Computed values

GGA-PBEsol predicts that β-Sn3N4 has a lowest optical phonon at the zone centre (negative if imaginary) of 32.15 cm⁻¹. MACE-MPA-0 (machine-learned potential) predicts that GeWO5 in I4mm has a lowest optical phonon at the zone centre (negative if imaginary) of -165.4 cm⁻¹. LDA gives a two-dimensional (2D) nanosheet of BN (+3% biaxial strain in its plane) a lowest optical phonon at the zone centre (negative if imaginary) of 832.9 cm⁻¹. MACE-MPA-0 (machine-learned potential) gives TiVC in P3m1 a lowest optical phonon at the zone centre (negative if imaginary) of 210.6 cm⁻¹. GGA-PBEsol predicts that monoclinic NaOH (-1.5% uniaxial strain along [010]) has a lowest optical phonon at the zone centre (negative if imaginary) of -374.2 cm⁻¹. MACE-MPA-0 (machine-learned potential) gives ZrNbO4 in P-4m2 a lowest optical phonon at the zone centre (negative if imaginary) of 39.54 cm⁻¹. PET-OMat-S (machine-learned potential) gives NaLi2 in Fd-3m (at 2.5 GPa) a lowest optical phonon at the zone centre (negative if imaginary) of 36.92 cm⁻¹. PET-OMAD-S (machine-learned potential) predicts that SnGeO4 in I-4m2 (-1.2% uniaxial strain along [001]) has a lowest optical phonon at the zone centre (negative if imaginary) of 140.0 cm⁻¹. PET-OMAD-S (machine-learned potential) predicts that CsSnClI2 in Pmmm has a lowest optical phonon at the zone centre (negative if imaginary) of -44.04 cm⁻¹. MACE-MPA-0 (machine-learned potential) gives CuAlW2O8 in P2 a lowest optical phonon at the zone centre (negative if imaginary) of 92.67 cm⁻¹. PET-OMat-S (machine-learned potential) predicts that TaNb in Cmmm (on the lattice of TaMo) has a lowest optical phonon at the zone centre (negative if imaginary) of 127.3 cm⁻¹. SevenNet-0 (machine-learned potential) predicts that Ta3Mo3N4 in P4mm (+0.5% uniaxial strain along [110]) has a lowest optical phonon at the zone centre (negative if imaginary) of 28.84 cm⁻¹.